{"formula": "Al(OH)2(H2O)-NHAl(OH)2(H2O)(aq)", "case": "before any attack on the bond shown by the dash, its lowest tautomer has a proton moved", "xc": "ωB97M-V/SMD//B3LYP-D4", "bond order (Wiberg) of the Al–N linkage to the departing fragment": 0.43, "q_IAO(central Al) [e]": 1.55, "leaving-nitrogen IAO charge [e]": -1.07, "highest occupied molecular orbital (HOMO) energy [eV]": -10.821, "LUMO energy (may be a diffuse state) [eV]": 0.446}
{"formula": "bare Mo(110)", "case": "surface Mo atom (bonded to H and 10 Mo, and to C and In of the adsorbate; 0.3 Å above the adsorbate-free surface's top heavy atom) beside the adsorbed product of the step InMe3 → InMe2* + Me*, coverage 0.89 per nm²", "xc": "r²SCAN on r²SCAN+rVV10 geometries", "remark": "the product may have lower forms", "initial-state Bader charge of Mo (no core hole) [e]": 0.29, "atoms-in-molecules (AIM) charge on Mo with the core vacancy present and its charge counted [e]": -0.16}
{"formula": "transformation of the [InCl2(OH)(H2O)3] octahedron into the [InCl2(OH)(H2O)2] trigonal bipyramid in water (spin multiplicity 1 for both)", "case": "balanced by liquid water", "xc": "ωB97M-V/SMD//B3LYP-D4 with no outer waters", "remark": "not checked against measurements", "standard-state Gibbs free energy change (25 °C) [kJ mol⁻¹]": -0.4}
{"formula": "Si dangling bond (backed by two Si and one Ge) with added OH near the interface of HfO2/SiO2 on Si0.75Ge0.25(001) strained to Si", "case": "0.5 Å into the Si0.75Ge0.25 from interface 1, the upper (001) face of Si0.75Ge0.25 against SiO2", "xc": "HSE06", "remark": "one site in one model; the site was built around H, so may be tight; a lower structure may be missing; not checked against measurements", "passivation reaction energy (negative if exothermic) exchanging atoms with O2 molecules and H2 molecules (Fermi level at mid-gap of Si0.75Ge0.25) [eV]": -4.29, "passivation reaction energy (negative if exothermic) from H2O, releasing 1/2 H2 (Fermi level at mid-gap of Si0.75Ge0.25) [eV]": -1.67}
{"formula": "amorphous SiO2 on amorphous InGaZnO4", "case": "O atom (bonded to 1 Si at 1.58 Å and 1 In at 1.98 Å with an angle of 153°; 2.7 Å from the defect's centre; 1.2 Å into the amorphous SiO2 from the interface) at an O vacancy (charge 0; 1.3 Å into the amorphous InGaZnO4 from the interface) in a stack", "xc": "HSE06 ΔSCF", "remark": "atoms' shifts narrowly missed their lab check; one small model of the interface; includes a wider rearrangement of the stack; includes this model's interface dipole", "ΔBE(O 1s) vs. the interior mean of defect-free amorphous InGaZnO4 [eV]": 0.04}
{"formula": "wurtzite AlN co-doped with Zn (16.7% of cation sites) and Hf (16.7% of cation sites)", "case": "(0001) film at -2% biaxial strain, one quasi-random Al32Zn8Hf8N48 cell", "xc": "PBEsol", "remark": "the same calculation in r2SCAN+rVV10 missed its lab check", "electromechanical coupling coefficient k_t² [%]": 8.1}
{"formula": "the gas-phase reaction HfCl4 + Si(O)(OSiH3)2 → Hf(OSiCl(OSiH3)2)Cl3", "case": "second reactant: a molecular model of a silanone, which is an Si=O; surface modeled: silica", "xc": "PW6B95-D3(BJ)//ωB97X-D3(BJ)", "remark": "not checked against measurements", "298 K reaction enthalpy [kJ mol⁻¹]": -296.1}
{"formula": "hydroxylated wurtzite ZnO(0001) surface with a bridging OH density of 5.6 nm⁻²", "case": "reaction O-H* + SiH2Cl2 → O-SiH2Cl* + HCl (first ligand exchange), 1.08 nm² cell", "xc": "RPBE//r²SCAN+rVV10", "remark": "not checked against measurements; a more strongly bound state lies off this path; the polar slab has an unscreened field", "energy of adsorption before reaction, with negative values for bound states [eV]": -0.37}